First-principles data

| crystal | symmetry | system | method | result |
|---|---|---|---|---|
| potassium molybdenum hydride (K3MoH9) | P63/mmc | - | DFT-HSE06 | calculated least direct gap 5.41 eV |
| La3Au3Sb4 | I-43d | - | DFT-r2SCAN | energy of formation -1.1 eV per atom |
| IrBe3 intermetallic | I4/mmm | - | DFT-r2SCAN | density 9.43 g/cm³; cohesive energy 5.06 eV/atom; states at Fermi level 0.261 per eV per atom |
| NaLaZrO4 | Pnma | - | DFT-r2SCAN | static permittivity 22 |
| InSn4 intermetallic | Cmmm | wavelength: 532, thickness: 10 | DFT-PBEsol | least plasma energy over polarisations 8.70 eV; ratio of the second-greatest to the greatest of the three principal plasma energies 0.98; reflectance at 532 nm 88 %; plasmonic quality −ε1/ε2 at 532 nm 2.33; lightness L* 95; redness a* -1 |
| Tl3AsTe3 | R3m | - | r2SCAN+rVV10 | energy of formation -0.2 eV per atom |
| LiMgPtAl intermetallic | F-43m | - | DFT-r2SCAN | phonon-limited resistivity at 300 K along the best direction in r2SCAN 6.03 μΩ cm; ratio of the highest to the lowest resistivity by direction in r2SCAN 1; phonon-limited resistivity at 77 K by Ziman's formula in r2SCAN 0.87 μΩ cm; rise of the phonon-limited resistivity with temperature at 300 K in r2SCAN 0.38 % per K; Drude lifetime of the electrons at 300 K in r2SCAN 14.0 fs; plasma energy in r2SCAN 7.62 eV |
| Sc3B2N3 | Cmmm | - | DFT-r2SCAN | shear modulus 153.4 GPa; Young's modulus 371 GPa |